Calculated properties

Task: estimate the r2SCAN meta-GGA result for TmCuW2O8 (space group P2/c).
Answer: average Bader charge of Tm 2.29 e, average Bader charge of Cu 0.96 e, average Bader charge of W 3.06 e and average Bader charge of O -1.17 e

Task: estimate the r2SCAN meta-GGA result for YbRhAl (space group Pnma).
Answer: average Bader charge of Yb 1.33 e, average Bader charge of Rh -2.64 e and average Bader charge of Al 1.31 e

Q: What does r2SCAN+rVV10 give for C12H10BiBr3N2 (space group P-1)?
A: The average Bader charge of N is -1.36 e, the average Bader charge of H is 0.09 e, the average Bader charge of C is 0.16 e, the average Bader charge of Bi is 1.60 e and the average Bader charge of Br is -0.58 e.

Q: What does r2SCAN+rVV10 give for CeTeCl (space group P4/nmm)?
A: The average Bader charge of Ce is 1.84 e, the average Bader charge of Te is -1.08 e and the average Bader charge of Cl is -0.76 e.

Q: What does r2SCAN meta-GGA give for FeNi9Al2 (space group P4/mmm)?
A: The average Bader charge of Fe is 0.53 e, the average Bader charge of Ni is -0.51 e and the average Bader charge of Al is 2.04 e.

Task: estimate the r2SCAN meta-GGA result for Zr6Cu5Al (space group Immm).
Answer: average Bader charge of Zr 1.20 e, average Bader charge of Cu -1.26 e and average Bader charge of Al -0.93 e

Task: estimate the r2SCAN+rVV10 result for K4ThPu3S8 (space group R-3m).
Answer: average Bader charge of K 0.80 e, average Bader charge of Th 2.33 e, average Bader charge of Pu 1.73 e and average Bader charge of S -1.34 e

Task: estimate the r2SCAN meta-GGA result for La6IrZn5 (space group Cmmm).
Answer: average Bader charge of La 1.21 e, average Bader charge of Ir -2.09 e and average Bader charge of Zn -1.03 e

Q: What does r2SCAN meta-GGA give for La2Pd4Au2Ge (space group I4/mmm)?
A: The average Bader charge of La is 1.68 e, the average Bader charge of Pd is -0.53 e, the average Bader charge of Au is -0.78 e and the average Bader charge of Ge is 0.33 e.

Task: estimate the r2SCAN+U result for Ba5Ti4TaO15 (space group Cmmm).
Answer: average Bader charge of Ba 1.57 e, average Bader charge of Ti 2.29 e, average Bader charge of Ta 2.95 e and average Bader charge of O -1.33 e

Q: What does r2SCAN meta-GGA give for YHfCo2 (space group P4/mmm)?
A: The average Bader charge of Y is 1.44 e, the average Bader charge of Hf is 1.36 e and the average Bader charge of Co is -1.40 e.

Task: estimate the r2SCAN meta-GGA result for TiNi14Cu (space group P4/mmm).
Answer: average Bader charge of Ti 1.42 e, average Bader charge of Ni -0.11 e and average Bader charge of Cu 0.07 e

Q: What does r2SCAN meta-GGA give for matsubaraite (Sr4Ti5Si4O22) (space group C2/m)?
A: The average Bader charge of Sr is 1.67 e, the average Bader charge of Ti is 2.35 e, the average Bader charge of Si is 3.32 e and the average Bader charge of O is -1.44 e.

Q: What does r2SCAN meta-GGA give for Fe2Co5 (space group P-1)?
A: The average Bader charge of Fe is 0.17 e and the average Bader charge of Co is -0.07 e.

Q: What does r2SCAN meta-GGA give for Rh2IrGa3 (space group P4/mmm)?
A: The average Bader charge of Rh is -0.65 e, the average Bader charge of Ir is -0.91 e and the average Bader charge of Ga is 0.73 e.

Task: estimate the r2SCAN meta-GGA result for Ti2VPt5 (space group Ibam).
Answer: average Bader charge of Ti 1.62 e, average Bader charge of V 1.28 e and average Bader charge of Pt -0.91 e

Task: estimate the r2SCAN meta-GGA result for Pd4BiAs (space group C2/c).
Answer: average Bader charge of Pd -0.17 e, average Bader charge of Bi 0.52 e and average Bader charge of As 0.16 e

Task: estimate the r2SCAN meta-GGA result for Ba2Ga2Ge2P (space group C2/m).
Answer: average Bader charge of Ba 1.28 e, average Bader charge of Ga 0.14 e, average Bader charge of Ge -0.68 e and average Bader charge of P -1.48 e

Q: What does r2SCAN+rVV10 give for Sr4Bi2N (space group Cmmm)?
A: The average Bader charge of Sr is 1.34 e, the average Bader charge of Bi is -1.71 e and the average Bader charge of N is -1.95 e.

Q: What does r2SCAN meta-GGA give for Ti4Nb2C3P3 (space group C2/c)?
A: The average Bader charge of Ti is 1.63 e, the average Bader charge of Nb is 1.60 e, the average Bader charge of C is -1.92 e and the average Bader charge of P is -1.32 e.

Q: What does r2SCAN meta-GGA give for Nb2Ni9Au (space group P4/mmm)?
A: The average Bader charge of Nb is 1.28 e, the average Bader charge of Ni is -0.22 e and the average Bader charge of Au is -0.56 e.

Task: estimate the r2SCAN meta-GGA result for BaSrTcO4 (space group I4mm).
Answer: average Bader charge of Ba 1.53 e, average Bader charge of Sr 1.61 e, average Bader charge of Tc 2.06 e and average Bader charge of O -1.30 e

Task: estimate the r2SCAN+rVV10 result for BaLaCuTe2Se (space group Cmcm).
Answer: average Bader charge of Ba 1.42 e, average Bader charge of La 1.74 e, average Bader charge of Cu 0.21 e, average Bader charge of Te -1.10 e and average Bader charge of Se -1.18 e

Task: estimate the r2SCAN+rVV10 result for Rb3NaU3Se8 (space group C2/m).
Answer: average Bader charge of Rb 0.80 e, average Bader charge of Na 0.86 e, average Bader charge of U 1.98 e and average Bader charge of Se -1.15 e